First-principles data

Calculations on interstitial H near the interface of Al2O3 on As-terminated In0.5Ga0.5As(001) (0.3 Å into the amorphous Al2O3 from interface 2, the lower As-terminated (001) face of In0.5Ga0.5As against Al2O3, bonded to 1 O at charge +1, bonded to 2 Al at charge -1) with HSE06 (remark: one site in one model; one charge is only metastable; includes a wider rearrangement of the stack; its depth differs with its charge; this method missed its lab check) yield a transition level above valence band of In0.5Ga0.5As (+1/-1) of 0.56 eV, a transition level below conduction band of In0.5Ga0.5As (+1/-1) of -0.04 eV, a transition level above valence band of amorphous Al2O3 (+1/-1) of 4.15 eV and a transition level below conduction band of amorphous Al2O3 (+1/-1) of 1.28 eV.